First-principles data

O vacancy with added OH near the interface of nitrided SiO2 on the polar faces of 4H-SiC, interface 1, 4H-SiC(0001) (Si face) against nitrided a-SiO₂, site 0.9 Å into the SiO₂ by r²SCAN (remark: one site in one model; a metastable level in HSE06; a lower structure may be missing; the same calculation in HSE06 missed its lab check) => thermodynamic charge-state transition energy (0/-1) measured from the valence band top of 4H-SiC 2.48 eV